Simulation summary

HSE06 on r2SCAN geometries run on InGaZnO4 with an amorphous structure, Zn atom (neighbours O at 1.98, 1.99 and 2.00 Å; H at 1.60 Å; nearest metal Zn at 2.75 Å; 1.6 Å from the defect) at an O vacancy holding one H (charge -1; as H on metal; the missing O was bonded to 1 Ga and 3 Zn; nearest metals Zn at 1.8 Å, Zn at 1.9 Å, Zn at 2.0 Å, Ga at 3.0 Å and In at 3.3 Å) (remark: such values missed their lab check; a learned potential made the glass; it may ionize in a larger cell; metals trap two of the electrons, and in HSE06 such forms are almost never as stable as charge +1) finished: ⁶⁷Zn NQCC (C_Q) = -20.0 MHz, quadrupole asymmetry parameter η = 0.35